bare (100) face of TiN, reaction toluidine → C7H8N* + H* (by C-H scission, on the surface's metal atoms; toluidine = p-toluidine), 1.16 nm² cell / r2SCAN+rVV10 / d<sub>TS</sub>(C–H) of the bond cleaved in the reaction: 1.63 Å / lower limit on the imaginary-mode wavenumber at the TS: 827 cm⁻¹ / zero-point correction to the TS energy referenced to the separated reactants: -0.16 eV
H-precovered AlN(0001), reaction CH3(g) + H* → CH4(g) (abstraction by a radical) at a surface Al atom, H on three top atoms in four, 1.00 nm² cell / r2SCAN+rVV10 / R(C-H) in the transition-state geometry, new bond: 1.88 Å / d(Al–H) at the TS (bond cleaved): 1.77 Å / lower bound on ν‡ (imaginary mode, absolute value): 393 cm⁻¹
bare Pt(111) slab, reaction EtOH → C2H5O* + H* (by C-H scission; EtOH = ethanol), 1.07 nm² cell / r2SCAN+rVV10 (remark: its electronic state is in doubt) / d<sub>TS</sub>(C–H) of the bond cleaved in the reaction: 1.54 Å / lower limit on the imaginary-mode wavenumber at the TS: 811 cm⁻¹ / zero-point correction to the TS energy referenced to the separated reactants: -0.14 eV
bare Mo(110) slab, reaction benzaldehyde → C7H5O* + H* (by C-H scission), 1.12 nm² cell / r2SCAN+rVV10 / d<sub>TS</sub>(C–H) of the bond cleaved in the reaction: 1.69 Å / lower limit on the imaginary-mode wavenumber at the TS: 1011 cm⁻¹ / zero-point correction to the TS energy referenced to the separated reactants: -0.27 eV
bare Ru(0001) slab, reaction Ru(EtCp)(NC4H4) → C11H12NRu* + H* (by C-H scission; Ru(EtCp)(NC4H4) = (ethylcyclopentadienyl)(pyrrolyl)ruthenium), 1.01 nm² cell / r2SCAN+rVV10 (remark: crowded by its periodic images) / d<sub>TS</sub>(C–H) of the bond cleaved in the reaction: 1.48 Å / lower limit on the imaginary-mode wavenumber at the TS: 775 cm⁻¹ / zero-point correction to the TS energy referenced to the separated reactants: -0.27 eV
2×1-reconstructed Si(001), otherwise H-terminated, reaction CH3* + H* → CH4(g) (recombinative desorption) at the two atoms of one dimer (Si-CH3 and Ge-H), 2.36 nm² cell / r2SCAN+rVV10 (remark: other bonds change too; the surface rearranged as it relaxed) / R(C-H) in the transition-state geometry, new bond: 1.42 Å / d(Si–C) at the TS (bond cleaved): 2.11 Å / d(Ge–H) at the TS (bond cleaved): 2.02 Å / lower bound on ν‡ (imaginary mode, absolute value): 1201 cm⁻¹
bare Cu(111), reaction Mo(cht)(CO)3 → C10H7MoO3* + H* (by C-H scission; Mo(cht)(CO)3 = tricarbonyl(cycloheptatriene)molybdenum), 0.88 nm² cell / r2SCAN+rVV10 (remark: crowded by its periodic images) / d<sub>TS</sub>(C–H) of the bond cleaved in the reaction: 1.56 Å / lower limit on the imaginary-mode wavenumber at the TS: 980 cm⁻¹ / zero-point correction to the TS energy referenced to the separated reactants: -0.28 eV
otherwise hydrogen-terminated Ge(110) surface, reaction CH3* + H* → CH4(g) (recombinative desorption) at two bonded surface atoms (Ge-CH3 and Sn-H), 1.36 nm² cell / r2SCAN+rVV10 (remark: the surface rearranged as it relaxed) / R(C-H) in the transition-state geometry, new bond: 1.58 Å / d(Ge–C) at the TS (bond cleaved): 2.21 Å / d(Sn–H) at the TS (bond cleaved): 2.26 Å / lower bound on ν‡ (imaginary mode, absolute value): 1180 cm⁻¹
bare C54-TiSi2(001), reaction Ru(chd)(CO)3 → C9H7O3Ru* + H* (by C-H scission; Ru(chd)(CO)3 = tricarbonyl(1,3-cyclohexadiene)ruthenium), 1.57 nm² cell / r2SCAN+rVV10 (remark: the slab has a lower form) / d<sub>TS</sub>(C–H) of the bond cleaved in the reaction: 1.74 Å / lower limit on the imaginary-mode wavenumber at the TS: 336 cm⁻¹
(0001) surface of 4H-SiC with H adsorbed on the remaining sites, reaction CH3* + H* → CH4(g) (recombinative desorption) at two neighbouring top atoms (Si-CH3 and Si-H), 0.98 nm² cell / r2SCAN+rVV10 / saddle-point distance R(C···H) of the bond formed in the reaction: 1.23 Å / TS bond length of the scissile Si-C bond: 2.21 Å / TS bond length of the scissile Si-H bond: 2.15 Å / imaginary wavenumber of the transition state (lower limit): 440 cm⁻¹
otherwise H-covered GaN(0001), strained by −1.5% in its plane, reaction CH3* + H* → CH4(g) (recombinative desorption) at two neighbouring top atoms (Ga-CH3 and Ga-H), H on three top atoms in four, 1.02 nm² cell / r2SCAN+rVV10 / R(C-H) in the transition-state geometry, new bond: 1.34 Å / d(Ga–C) at the TS (bond cleaved): 2.19 Å / d(Ga–H) at the TS (bond cleaved): 1.98 Å / lower bound on ν‡ (imaginary mode, absolute value): 1021 cm⁻¹
bare W(110) slab, reaction Ru(dmbd)(CO)3 → C9H9O3Ru* + H* (by C-H scission; Ru(dmbd)(CO)3 = tricarbonyl(2,3-dimethylbutadiene)ruthenium), 1.13 nm² cell / r2SCAN+rVV10 / d<sub>TS</sub>(C–H) of the bond cleaved in the reaction: 1.53 Å / lower limit on the imaginary-mode wavenumber at the TS: 1062 cm⁻¹
otherwise hydrogen-terminated Ge(110) surface, reaction CH3* + H* → CH4(g) (recombinative desorption) at two bonded surface atoms (Ge-CH3 and Ge-H), 1.36 nm² cell / r2SCAN+rVV10 (remark: the surface rearranged as it relaxed) / R(C-H) in the transition-state geometry, new bond: 1.56 Å / d(Ge–C) at the TS (bond cleaved): 2.19 Å / d(Ge–H) at the TS (bond cleaved): 1.95 Å / lower bound on ν‡ (imaginary mode, absolute value): 1236 cm⁻¹
bare Co(0001) slab, reaction Ru(tmm)(CO)3 → C7H5O3Ru* + H* (by C-H scission; Ru(tmm)(CO)3 = tricarbonyl(trimethylenemethane)ruthenium), 0.84 nm² cell / r2SCAN+rVV10 / d<sub>TS</sub>(C–H) of the bond cleaved in the reaction: 1.73 Å / lower limit on the imaginary-mode wavenumber at the TS: 869 cm⁻¹ / zero-point correction to the TS energy referenced to the separated reactants: -0.29 eV
H-precovered Al<sub>0.25</sub>Ga<sub>0.75</sub>N(0001), reaction Mg(C5H5)2(g) + H* → MgC5H5* + C5H6(g) (exchange with a surface group; the molecule's C atom bonds to the surface group's H atom, and the rest of the molecule stays on the surface) at a surface Ga atom, H on three top atoms in four, 1.04 nm² cell / r2SCAN+rVV10 (remark: crowded by its periodic images; one random arrangement of the alloy; other bonds change too) / R(C-H) in the transition-state geometry, new bond: 1.30 Å / TS bond length r(Mg–C), shortest of 5 bonds broken in the reaction: 2.42 Å / TS bond length r(Mg–C), longest of 5 bonds broken in the reaction: 3.20 Å / d(Ga–H) at the TS (bond cleaved): 2.10 Å / lower bound on ν‡ (imaginary mode, absolute value): 367 cm⁻¹
Si(100)-(2×1), with one F on each dimer atom, etch step (*Si)CF3 + HF(g) → *SiF + CHF3(g) (HF breaking the last C-Si back bond; once the site has reacted with 2 F2; C in place of the reacting Si atom), 1.18 nm² cell / r2SCAN+rVV10 / C-H distance at the transition state (a bond that the reaction forms): 1.43 Å / Si-F distance at the transition state (a bond that the reaction forms): 2.36 Å / scissile H–F bond length in the transition structure: 1.13 Å / scissile C–Si bond length in the transition structure: 2.58 Å / lower bound for the imaginary wavenumber at the transition state: 870 cm⁻¹
otherwise H-covered GaN(0001), reaction CH3* + H* → CH4(g) (recombinative desorption) at two neighbouring top atoms (Sc-CH3 and Ga-H), H on three top atoms in four, 1.05 nm² cell / r2SCAN+rVV10 / R(C-H) in the transition-state geometry, new bond: 1.54 Å / d(Sc–C) at the TS (bond cleaved): 2.30 Å / d(Ga–H) at the TS (bond cleaved): 1.91 Å / lower bound on ν‡ (imaginary mode, absolute value): 1158 cm⁻¹
bare CoSi2(111), ending in a Si-Co-Si trilayer, reaction Hf(NMe2)4 → C8H23HfN4* + H* (by C-H scission; Hf(NMe2)4 = tetrakis(dimethylamido)hafnium), 1.10 nm² cell / r2SCAN+rVV10 / d<sub>TS</sub>(C–H) of the bond cleaved in the reaction: 1.53 Å / lower limit on the imaginary-mode wavenumber at the TS: 950 cm⁻¹